Calculated properties

At the r2SCAN+rVV10 on rescaled rev-vdW-DF2 geometries level, Ru in place of one Ta atom 2.2 Å below the Ta(110) surface (remark: the same calculation in rev-vdW-DF2 missed its lab check on pure metals) shows a substitutional energy of Ru at the Ta site (μ_Ru and μ_Ta from the pure solids) of -0.96 eV and a segregation energy relative to the equivalent site 4.6 Å below the surface (negative if this site is favored) of 0.32 eV.

According to detailed balance with unit sticking on RPBE//rev-vdW-DF2, CH3C(CH3)O adsorbed on W(110) (remark: the same calculation in rev-vdW-DF2 missed its lab check on binding energies) has a common logarithm of the desorption rate coefficient k_des in s⁻¹ at 200 °C of 10.9, a common logarithm of the desorption rate coefficient k_des in s⁻¹ at 300 °C of 12.1 and a common logarithm of the desorption rate coefficient k_des in s⁻¹ at 400 °C of 13.0.

According to r²SCAN, a Ga atom (neighbours O at 1.86, 1.89 and 1.89 Å; H at 1.53 Å; nearest metal In at 3.00 Å; 1.53 Å from the defect) at an O vacancy holding two H (charge 0; as two H on metals; the missing O was bonded to 1 In and 2 Ga; nearest metals Ga at 1.8 Å, In at 2.2 Å, Ga at 2.5 Å, Ga at 2.9 Å and Ga at 3.5 Å) in a-In-Ga-O (cation ratio In:Ga = 3:1) (remark: not checked against measurements; a learned potential made the glass; with the core hole its sign may differ) has an initial-state gallium 1s core-electron binding energy minus its mean value in the film without defects of -0.62 eV and a Ga 1s binding energy shift in the initial-state approximation, relative to the same atom without the defect of -0.59 eV.

At the r2SCAN+rVV10 level, wz-Al0.75Sc0.25N containing substitutional C and O at anion-site fractions of 4.17% and 4.17%, respectively (cell and ions relaxed to zero stress, one Al36Sc12C2N44O2 SQS cell, single ferroelectric domain) (remark: not checked against measurements) shows an elastic stiffness constant C11 of 331 GPa, an elastic stiffness constant C12 of 156 GPa, an elastic stiffness constant C13 of 126 GPa, an elastic stiffness constant C33 of 236 GPa and an elastic stiffness constant C44 of 110 GPa.